* ordered Mg<sub>0.5</sub>Zn<sub>0.5</sub>S (Pmn2<sub>1</sub>, orthorhombic), (010) facet: DD-RSH-CAM, as a correction to r2SCAN+rVV10 (remark: about 0.4 eV less on a face of like energy) EA (DD-RSH-CAM) 3.04 eV, E<sub>vac</sub> − E<sub>VBM</sub> (DD-RSH-CAM, lowest-energy surface) 7.83 eV